Computed values

- Rb3Tl3CoF8 (space group R-3m): r2SCAN+U abs(m_spin) on Co (SOC) 2.66 μ_B, total ms (with SOC) 3.00 μB per formula unit
- SrPdNpO₆ (space group P3̄1c, no. 163): r2SCAN abs(m_spin) on Np (SOC) 0.95 μ_B, total ms (with SOC) 0.94 μB per formula unit
- Hf₄V₂In₅ (space group P2/m, no. 10): r2SCAN abs(m_spin) on V (SOC) 1.71 μ_B
- CuCoIrO₆ (space group P1̄, no. 2): r2SCAN+U abs(m_spin) on Cu (SOC) 0.67 μ_B, abs(m_spin) on Ir (SOC) 0.48 μ_B